Calculated properties

crystal	symmetry	case	method	TC from linear-response Jij [K]
Co8Se3S13	R3	transition: Curie	r²SCAN linear response, Monte Carlo	436